{"formula": "D019 Ti3Al", "case": "Sc dopant on a Ti site, 1 of 18 replaced", "xc": "r2SCAN meta-GGA", "lattice constant a [Å]": 5.778, "lattice constant c [Å]": 4.653, "mean distance from the doped site to its 12 nearest neighbours [Å]": 2.917, "change in volume per atom [%]": 1.514}
{"formula": "rhombohedral Sn3GeSi6", "sg": "R3m, no. 160", "case": "Bi dopant on a Sn site (site 2 of 3), 1 of 12 replaced", "xc": "r2SCAN meta-GGA", "lattice constant a [Å]": 4.126, "lattice constant c [Å]": 50.33, "mean distance from the doped site to its 4 nearest neighbours [Å]": 2.681, "change in volume per atom [%]": 0.840}
{"formula": "rhombohedral MgZrO3", "sg": "R-3, no. 148", "case": "Ga dopant on a Mg site, 1 of 8 replaced", "xc": "r2SCAN meta-GGA", "lattice constant a [Å]": 5.328, "lattice constant c [Å]": 14.11, "mean distance from the doped site to its 6 nearest neighbours [Å]": 2.067, "change in volume per atom [%]": -0.354}
{"formula": "KAg2", "sg": "P63/mmc", "case": "La substituting for K, 1 in 12", "xc": "r2SCAN meta-GGA", "lattice constant a [Å]": 5.827, "lattice constant c [Å]": 9.823, "mean distance from the doped site to its 16 nearest neighbours [Å]": 3.459, "change in volume per atom [%]": -0.054}
{"formula": "monoclinic PtSSe", "sg": "Cm, no. 8", "xc": "HSE06+D3", "lattice constant a [Å]": 21.71, "lattice constant b [Å]": 3.622, "lattice constant c [Å]": 6.273, "density [g/cm³]": 8.613, "mean distance to the nearest neighbour [Å]": 2.417, "β of the conventional cell [°]": 106.8}
{"formula": "orthorhombic VIr2Al8", "sg": "Immm, no. 71", "xc": "r2SCAN meta-GGA", "lattice constant a [Å]": 3.964, "lattice constant b [Å]": 7.457, "lattice constant c [Å]": 11.11, "density [g/cm³]": 6.584, "mean distance to the nearest neighbour [Å]": 2.595, "shortest distance between two atoms [Å]": 2.574}
{"formula": "orthorhombic Sr2Rh4ZnGa3", "sg": "C222, no. 21", "case": "Sn dopant on a Ga site (4-fold site), 1 of 9 replaced", "xc": "r2SCAN meta-GGA", "lattice constant a [Å]": 6.191, "lattice constant b [Å]": 6.186, "lattice constant c [Å]": 10.02, "mean distance from the doped site to its 4 nearest neighbours [Å]": 2.631, "change in volume per atom [%]": 1.397}
{"formula": "tetragonal Fe3Pt2Pd2Ni3", "sg": "P4mm, no. 99", "xc": "DFT (PBEsol)", "lattice constant a [Å]": 2.647, "lattice constant c [Å]": 17.99}
{"formula": "C14 CeOs2", "sg": "P6_3/mmc, no. 194", "xc": "r2SCAN meta-GGA", "lattice constant a [Å]": 5.301, "lattice constant c [Å]": 8.987, "density [g/cm³]": 15.81, "mean distance to the nearest neighbour [Å]": 2.788, "shortest distance between two atoms [Å]": 2.594}
{"formula": "trigonal Cs2RhF6", "sg": "P-3m1, no. 164", "xc": "r2SCAN meta-GGA", "lattice constant a [Å]": 6.196, "lattice constant c [Å]": 4.975, "density [g/cm³]": 4.846, "mean distance to the nearest neighbour [Å]": 2.195, "mean distance from Cs to its 12 nearest neighbours [Å]": 3.151, "observed": "a = 6.19, c = 5 Å (trigonal)"}
{"formula": "Sr3Al2MoO9", "sg": "P-3m1", "case": "N substituting for O (next to 1 Al and 1 Mo), 3.7% N", "xc": "r2SCAN meta-GGA", "lattice constant a [Å]": 5.432, "lattice constant c [Å]": 6.678, "mean distance from the doped site to its 2 nearest neighbours [Å]": 1.887, "change in volume per atom [%]": 0.421}
{"formula": "tetragonal MnAlSi", "sg": "P4/nmm, no. 129", "case": "Pb dopant on an Al site, 1 of 8 replaced", "xc": "r2SCAN meta-GGA", "lattice constant a [Å]": 3.842, "lattice constant c [Å]": 5.887, "mean distance from the doped site to its 9 nearest neighbours [Å]": 2.781, "change in volume per atom [%]": 3.962}
{"formula": "Cu3SbSe4", "sg": "I-42m", "case": "Pb substituting for Cu (site 2 of 2), 8.33% Pb", "xc": "r2SCAN meta-GGA", "lattice constant a [Å]": 5.744, "lattice constant c [Å]": 11.50, "mean distance from the doped site to its 4 nearest neighbours [Å]": 2.883, "change in volume per atom [%]": 4.800}
{"formula": "monoclinic Ta6NbN7", "sg": "Pm, no. 6", "case": "Hf dopant on a Ta site (site 2 of 3), 1 of 12 replaced", "xc": "r2SCAN meta-GGA", "lattice constant a [Å]": 5.103, "lattice constant b [Å]": 2.885, "lattice constant c [Å]": 10.64, "mean distance from the doped site to its 6 nearest neighbours [Å]": 2.258, "change in volume per atom [%]": 0.712}
{"formula": "hexagonal SrCuP", "sg": "P-6m2, no. 187", "xc": "r2SCAN meta-GGA", "lattice constant a [Å]": 4.073, "lattice constant c [Å]": 4.336}
{"formula": "orthorhombic AgAlO2", "case": "Zr dopant on an Al site, 1 of 8 replaced", "xc": "r2SCAN meta-GGA", "lattice constant a [Å]": 5.496, "lattice constant b [Å]": 7.017, "lattice constant c [Å]": 5.504, "mean distance from the doped site to its 4 nearest neighbours [Å]": 1.967, "change in volume per atom [%]": 4.205}
{"formula": "orthorhombic PuSi", "sg": "Pnma, no. 62", "case": "Ge dopant on a Si site, 25% Ge-doped", "xc": "DFT (PBEsol)", "remark": "doubtful", "lattice constant a [Å]": 7.957, "lattice constant b [Å]": 3.836, "lattice constant c [Å]": 5.584, "mean distance from the doped site to its 2 nearest neighbours [Å]": 2.477, "change in volume per atom [%]": 1.838}
{"formula": "hexagonal Bi3Se3O", "sg": "P6_3/m, no. 176", "xc": "r2SCAN meta-GGA", "lattice constant a [Å]": 8.694, "lattice constant c [Å]": 6.107}
{"formula": "rhombohedral V3Mn4Si", "sg": "R-3m, no. 166", "xc": "DFT (PBEsol)", "lattice constant a [Å]": 3.981, "lattice constant c [Å]": 19.61}
{"formula": "ZrTi2V2N5", "sg": "R-3m", "case": "S substituting for N (next to 6 V), 1 in 20", "xc": "r2SCAN meta-GGA", "lattice constant a [Å]": 3.038, "lattice constant c [Å]": 37.47, "mean distance from the doped site to its 6 nearest neighbours [Å]": 2.385, "change in volume per atom [%]": 3.747}
{"formula": "tetragonal AgCu2Cl4", "sg": "P-42m, no. 111", "xc": "DFT (PBEsol)", "lattice constant a [Å]": 5.191, "lattice constant c [Å]": 5.874}
{"formula": "orthorhombic NbRuAu", "sg": "Cmcm, no. 63", "xc": "r2SCAN meta-GGA", "lattice constant a [Å]": 3.088, "lattice constant b [Å]": 14.45, "lattice constant c [Å]": 4.390, "density [g/cm³]": 13.26, "mean distance to the nearest neighbour [Å]": 2.715, "shortest distance between two atoms [Å]": 2.692}
{"formula": "monoclinic Sc2FeSiSn", "sg": "C2/m, no. 12", "xc": "DFT (PBEsol)", "lattice constant a [Å]": 10.12, "lattice constant b [Å]": 4.020, "lattice constant c [Å]": 9.931}
{"formula": "hexagonal beta-CuCNS", "case": "Nb dopant on a Cu site, 1 of 8 replaced", "xc": "HSE06 hybrid DFT", "lattice constant a [Å]": 3.921, "lattice constant c [Å]": 10.94, "mean distance from the doped site to its nearest neighbour [Å]": 2.054, "change in volume per atom [%]": 1.506}